{"formula": "Ba2CdNbO6", "sg": "Fm-3m", "xc": "r²SCAN", "bulk modulus B_0 [GPa]": 113}
{"formula": "CaMgZn4Al4Ge4", "sg": "P-3m1", "xc": "r²SCAN", "bulk modulus B_0 [GPa]": 65}
{"formula": "MgSi2P2Cl2", "sg": "R-3m", "xc": "r²SCAN+rVV10", "bulk modulus B_0 [GPa]": 33}
{"formula": "Hf2Al3C4", "sg": "P63/mmc", "xc": "r²SCAN", "bulk modulus B_0 [GPa]": 207}
{"formula": "Zr2BS", "sg": "P63/mmc", "xc": "r²SCAN", "bulk modulus B_0 [GPa]": 148}
{"formula": "lithium metagallate", "sg": "Cm", "xc": "r²SCAN", "bulk modulus B_0 [GPa]": 100}
{"formula": "vanadium dioxide fluoride", "sg": "Cc", "xc": "r²SCAN", "bulk modulus B_0 [GPa]": 30}
{"formula": "HfTaB2N", "sg": "R3m", "xc": "r²SCAN", "bulk modulus B_0 [GPa]": 297}